First-principles data

Sn2GeSi (space group R3m), +2.4% uniaxial strain along [11-20], other dimensions held
functional: GFN1-xTB (tight binding)
energy difference ΔE with respect to the unstrained lattice: 2.797 meV atom⁻¹
uniaxial normal stress (compression negative): 1.393 GPa